a-Al2O3/a-InGa3Zn2O8 stack, O vacancy with added N (charge 0; spin moment 1 μB; 5.2 Å into the amorphous Al2O3 from the interface; nearest its centre are N at 0.0 Å, Al at 1.8 Å and Al at 1.9 Å) in a stack by PBEsol on HSE06 geometries (remark: atoms' shifts narrowly missed their lab check; one small model of the interface; includes a wider rearrangement of the stack) → initial-state contribution to the defect-induced Al 2p binding-energy shift of an atom 1.8 Å from the defect's center -0.72 eV, initial-state contribution to the defect-induced Al 2p binding-energy shift of an atom 1.9 Å from the defect's center -0.54 eV, initial-state contribution to the defect-induced Al 2p binding-energy shift of an atom 2.0 Å from the defect's center -0.34 eV, change in O 1s binding energy on introducing the defect (initial-state model, single atom, lower in value of 2 kinds of site 2.6 Å from the defect centre) -0.23 eV, defect-induced O 1s XPS binding energy shift in the initial-state approximation for the one atom of the higher-valued of 2 types located 2.6 Å from the center of the defect 0.02 eV, change in O 1s binding energy on introducing the defect (initial-state model, single atom, lower in value of 2 kinds of site 2.7 Å from the defect centre) -0.43 eV
clean Mo(110) surface, band of the C-C stretch of CH3 bonded to C (mixed with the rock of CH3 bonded to C; O-C stretch of CH bonded to two C and O; the lower in wavenumber of 2 such; one mode per cell) at the reacting site after the step AlMe2(OiPr) → AlMe(OiPr)* + Me*, cell area 1.1 nm² by r2SCAN+rVV10 (remark: not checked against measurements; the product may have lower forms) → surface-normal component of the infrared intensity per cell 5.4 km/mol
SnS-type Ge2SSe monolayer, GeS side up and GeSe side down, optimized after seeding polar displacements by DFT-LDA (remark: not checked against measurements) → cation effective charge over the full polar displacement 5.4 e
monoclinic ZrO2 in P21/c, S on O's site, charge -1, spin 1/2, on the O site with 3 Zr at a mean 2.09 Å, about C1 symmetry, nucleus: Zr with 7 O at 2.06 to 2.30 Å, 5.63 Å from the atom with the most spin by HSE06 hybrid DFT (remark: hardly checked against measurements for such a metal; the orbital term is left out, and may be large; the isotropic part lacks core polarization) → b(⁹¹Zr) (axial hf coupling, A∥ = a + 2b) 0.30 MHz